crystal & space group & theory & result \\
\hline
CsSrBiO3 & P3 & r²SCAN & ρ_calc 5.83 g/cm³; ΔE vs. competing phases -10 meV atom⁻¹; cohesion energy 4.20 eV per atom \\
Li2CuN & P6/mmm & r²SCAN & enthalpy of formation -0.3 eV per atom \\
BaAg2S2 & P-3m1 & HSE & calculated smallest valence-to-conduction band separation at the same k-point 2.00 eV \\
Li2SeO4·H2O & P1 & r²SCAN & static k value 6 \\
B1 KCl & - & PBEsol's bands and phonons, by Fröhlich's formula & Fröhlich coupling constant α of the more strongly coupled carrier 8.3 \\
Ag2SrSiSe4 & I222 & r²SCAN & m*_DOS,e 0.237 m₀; electron effective mass in the lightest direction 0.156 m₀; electron effective mass in the heaviest direction 0.386 m₀; energy separation to the next conduction band at the CBM 1.66 eV; density of states effective mass of holes m_dh 0.38 m₀; minimum eigenvalue of the hole effective-mass tensor 0.281 m₀ \\
Ti4Ag7Zn2Ga3 & P4/mmm & r²SCAN+rVV10 & magnetic moment 0.0 Bohr magnetons per atom \\
lithium azide (LiN3) & - & HSE & V/N 11 Å^3/atom \\
AgScP2S6 & P-31c & r²SCAN+rVV10 & enthalpy of formation -0.8 eV per atom \\
KAl(SeO4)2 & P-3 & r²SCAN & V/N 14 Å^3/atom \\
NaBO2 & R-3c & r²SCAN & calculated E_gap 3.8 eV \\
LuFe2Si2 & I4/mmm & GGA-PBEsol & V/N 14 Å^3/atom \\